Computed values

- rhombohedral gold [R-3m, No. 166]: PET-OMAD-S (machine-learned potential) (remark: without LO-TO splitting) highest Γ-point phonon frequency 124 cm⁻¹
- cubic chromium monocarbide [Fm-3m, No. 225], -1.6% (110) biaxial strain: PBEsol (remark: without LO-TO splitting) highest Γ-point phonon frequency 538 cm⁻¹
- CaAu2Si2 [I4/mmm]: r2SCAN (remark: without LO-TO splitting) highest Γ-point phonon frequency 445 cm⁻¹
- Ga5PAsSb3 [R3m], +1.6% biaxial strain in the (10-10) plane, other dimensions held: PBEsol (remark: without LO-TO splitting) highest Γ-point phonon frequency 324 cm⁻¹
- orthorhombic In2Ga2N3As [Pmm2, No. 25]: GFN1-xTB (tight binding) (remark: without LO-TO splitting) highest Γ-point phonon frequency 437 cm⁻¹
- rhombohedral lanthanum scandate [R-3, No. 148]: PBEsol (remark: without LO-TO splitting) highest Γ-point phonon frequency 586 cm⁻¹
- trigonal TlGeSbI6 [P312, No. 149]: r2SCAN (remark: without LO-TO splitting) highest Γ-point phonon frequency 151 cm⁻¹
- monoclinic Ca2AlF8 [C2/m, No. 12], +3% [100]/[010] shear strain: r2SCAN (remark: without LO-TO splitting) highest Γ-point phonon frequency 617 cm⁻¹
- trigonal SiGe4C [P3m1, No. 156], ε_[1-100] = +1.5%, uniaxial: PBEsol (remark: without LO-TO splitting) highest Γ-point phonon frequency 632 cm⁻¹
- rhombohedral ZrTi2Se6 [R-3, No. 148], +1.5% (0001) biaxial strain: GFN1-xTB (tight binding) (remark: doubtful: it relaxed to a cell whose proportions differ from the given one's by over 8%; without LO-TO splitting) highest Γ-point phonon frequency 234 cm⁻¹
- tetragonal ordered Ba0.25Ca0.75S [P4/mmm, No. 123]: CAM-B3LYP+SOC (remark: without LO-TO splitting) highest Γ-point phonon frequency 301 cm⁻¹
- tetragonal TiVN [P4/nmm, No. 129]: MACE-MPA-0 (machine-learned potential) (remark: without LO-TO splitting) highest Γ-point phonon frequency 592 cm⁻¹
- rhombohedral Al5N2P2Sb [R3m, No. 160], ε_[11-20] = +2.25%, uniaxial: r2SCAN (remark: without LO-TO splitting) highest Γ-point phonon frequency 724 cm⁻¹
- monoclinic Ta2CrMn2Fe [C2/m, No. 12]: PET-OMat-S (machine-learned potential) (remark: without LO-TO splitting) highest Γ-point phonon frequency 333 cm⁻¹
- 1T-tin diselenide [P-3m1, No. 164], ε_[11-20] = +3%, uniaxial: rVV10 (remark: without LO-TO splitting) highest Γ-point phonon frequency 214 cm⁻¹
- D022 TaNi3 [I4/mmm]: LDA (remark: without LO-TO splitting) highest Γ-point phonon frequency 269 cm⁻¹